DFT results

We ran r²SCAN+U on a (001) slab of KNiGa₂(PO₄)₃·2H₂O (space group C2/c) (terminated by O over half a plane of H and OH) and found that its height of occupied surface states above the valence-band maximum (VBM) is 1.01 eV, its depth of empty surface states below the conduction band minimum is 0.48 eV and its scalar surface stress ½ Tr f (positive if tensile) is -0.5 N/m.